a-In-Zn-O (cation ratio In:Zn = 2:1), O atom (neighbours Zn at 2.01 Å (which has 4 O), In at 2.03 Å (4 O), In at 2.17 Å (6 O), In at 2.23 Å (6 O); 3.92 Å from the defect) at an O vacancy (charge +2; the missing O was bonded to 3 In and 1 Zn; nearest metals In at 2.3 Å, Zn at 2.4 Å, In at 2.7 Å, In at 2.8 Å and In at 3.0 Å), 1 eV broadening, energy scale calibrated to ZnO's measured peak by r2SCAN with half a core hole (remark: not checked against measurements; a learned potential made the glass; includes a lasting rearrangement of the glass) => peak cross-section of the O K-edge absorption (1st of 3 peaks) 0.95 Mb, peak cross-section of the O K-edge absorption (2nd of 3 peaks) 1.01 Mb, peak cross-section of the O K-edge absorption (3rd of 3 peaks) 0.86 Mb
amorphous In-Zn oxide (In:Zn = 5:1), O atom (neighbours In at 2.14 Å (which has 6 O), In at 2.15 Å (7 O), In at 2.19 Å (6 O), In at 2.26 Å (5 O)), defect-free, quenched sample 6, 1 eV broadening, energy scale calibrated to ZnO's measured peak by r2SCAN with a full core hole (remark: not checked against measurements; a learned potential made the glass) => peak cross-section of the O K-edge absorption (1st of 2 peaks) 1.22 Mb, peak cross-section of the O K-edge absorption (2nd of 2 peaks) 0.95 Mb